First-principles data

Ca5Pt2Au2 (Cmce) was studied in r2SCAN, where its total DOS at the Fermi energy calculated with SOC equals 0.47 per eV per atom.